Computed values

HfZr2O6 [Immm], at 3 GPa | PBEsol (remark: doubtful) | hole mass (harmonic mean over directions): 0.702 m_e
Au4PbBi [F-43m], -1.6% biaxial strain in the (001) plane | PBE | volume: 22 Å³ per atom
zinc-blende CdTe [F-43m], +3.6% uniaxial strain along [001], other dimensions held | PET-OMat-S+D3(BJ) (machine-learned potential) | lowest optical phonon at the zone centre (negative if imaginary): 131.4 cm⁻¹
hexagonal Co3Rh [No. 187], [0001] axis strained uniaxially by +3.6% | PET-OMat-S (machine-learned potential) | volume: 12 Å³ per atom
Ba2ScNbO6 [Amm2] | PBEsol | formation energy: -3.2 eV per atom
orthorhombic Zr2SrBa3O8 [No. 38] | PBE | volume: 17 Å³ per atom
orthorhombic PdPtSi2 [No. 31], (100) biaxial strain, ε = +2.4% | MACE-MPA-0 (machine-learned potential) | volume: 15 Å³ per atom
hexagonal NiRhCo2P2 [No. 189], [0001] axis strained uniaxially by +2% | PBE (remark: doubtful) | density of states within about 0.4 eV of the Fermi level: 0.793 states/eV per atom | spin polarisation near the Fermi level: -51.03 %
trigonal silicon carbide (SiC) [No. 156] | PBE+D3(BJ) | mean electronic relative permittivity: 7.039 | long-wavelength refractive index (mean over directions): 2.653 | birefringence (extraordinary less ordinary index): 0.040; vs measured: SiC (moissanite, P63mc): size of the birefringence 0.043 (synthetic); SiC (α): electronic permittivity 6.7 (from n squared); SiC (α, wurtzite, P63mc): refractive index 2.65 (300 K)
cubic cesium thallium trichloride [No. 225] | HSE06@PBE | computed band gap: 1.0 eV; vs measured: CsTlCl3 (perovskite): optical gap 2.5 eV (approximate value)
trigonal NiZn2O3 [No. 164], (0001) biaxial strain, ε_∥ = -3%, ε_⊥ = 0 | LDA | magnetic moment: 0.0 μB per atom
hexagonal AlLiC [No. 194] | PBE | density: 2.103 g/cm³ | mean distance to the nearest neighbour: 2.196 Å | lattice constant a: 3.389 Å | lattice constant c: 7.293 Å | mean distance from the Al site to its 3 nearest neighbours: 1.956 Å